Simulation summary

Ti₂W₂Co₂NiPt (Cmmm); vdW-DF-cx (remark: doubtful: it includes the strain energy of another functional's geometry); formation energy -0.24 eV per atom
SrCu (P6₃/mmc); r2SCAN; formation energy -0.08 eV per atom
Sr₄AuZn₃ (Pmm2); LDA (remark: doubtful: it includes the strain energy of another functional's geometry); formation energy -0.31 eV per atom
Ni₂BiCuIn₈ (P422); vdW-DF2; formation energy 0.13 eV per atom
NbCu₇ (Fm3̄m); LDA (remark: doubtful: it includes the strain energy of another functional's geometry); formation energy 0.27 eV per atom
ZrTaCr2C4 (R-3m); r2SCAN (remark: doubtful); formation energy -0.37 eV per atom
Rh₄AuSn₃ (P4/mmm); PBEsol; formation energy -0.34 eV per atom
ordered ZnSe₀.₁₂₅Te₀.₈₇₅ (R3m); PBEsol; formation energy -0.42 eV per atom
Zr2CuGa3 (R-3m); PBEsol; formation energy -0.55 eV per atom
Ag₅Si₂ (P1̄); SG4 (remark: doubtful: it includes the strain energy of another functional's geometry); formation energy 0.11 eV per atom
Rb₂PdNiH₆ (P3̄m1); PBEsol; formation energy -0.25 eV per atom
zirconium digermanide (P4/nmm); HSE06 (remark: doubtful: it includes the strain energy of another functional's geometry); formation energy -0.40 eV per atom
Ta₂Cd (Fmmm); HSE06 (remark: doubtful: it includes the strain energy of another functional's geometry); formation energy 0.11 eV per atom
C6F4Br2 (P21/c); r²SCAN+D3(BJ); formation energy -0.65 eV per atom
WTeO₆, two-dimensional crystal; PBEsol; formation energy -1.33 eV per atom
Pb₃SiO₅ (I4/mcm); rSCAN (remark: doubtful: it includes the strain energy of another functional's geometry); formation energy -1.85 eV per atom